First-principles data

Formula	Space group	System	Functional	Atomic volume [Å3/atom]
Rh1 Sb1 V1	F-43m	at 2.5 GPa	r2SCAN	18.1
ordered Zr0.25Ti0.75	Cmcm	-	PET-OMat-S (machine-learned potential)	18.9
TaAu2Ga	Cmmm	-	MACE-MPA-0 (machine-learned potential)	17.1
Bi1 Br6 Li2 Na1	R-3	-	PET-OMat-S (machine-learned potential)	30.6
Ga1 Ge1 Na1 O4	I-4	-	PBEsol	14.3
Al1 Fe6 Ge1	P4/mmm	-	r2SCAN	12.2
Ba1 Ca2 O6 Se1	R-3	-1% (0001) biaxial strain	HSE06	13.9
Au3 Li1 Y4	P4/mmm	+1.2% (001) biaxial strain	HSE06	24.2
Cd1 Se4 Sn3	P4/mmm	-	LDA	24.7
As3 Cs2 Mg4 Na2 P1	I4mm	at 2 GPa	r2SCAN	26.6
CrB-type YGe	-	-2.4% uniaxial deformation along [100]	HSE06	22.4
Hf2 Se4 Ta1 Te2	P3m1	+1% uniaxial deformation along [1-100]	r2SCAN+D3(BJ)-ATM	26.3
Heusler ZrNi2Al	-	-	PBEsol	13.9
ordered Al0.5In0.5N	P-4m2	+3% uniaxial deformation along [100]	SOGGA11	12.9
Hg4 Ni1 Rh1	I4/mmm	-	PBEsol	20.0
Be2 Cd1 S2 Se1	Imm2	-1.6% uniaxial deformation along [100]	PBEsol	17.7